Simulation summary

native-oxide model for ruthenium consisting of a disordered RuO2 layer on Ru(0001) with 3.8 OH per square nanometre, reaction O-H* + HfCl4 → O-HfCl3* + HCl, supercell area of 1.57 nm²
functional: r2SCAN+rVV10
remark: this method missed its lab check on barriers; a structure isn't fully relaxed; includes a change of the surface's moments; one patch of a glass that a learned potential made
barrier height measured from the adsorbed state: 1.12 eV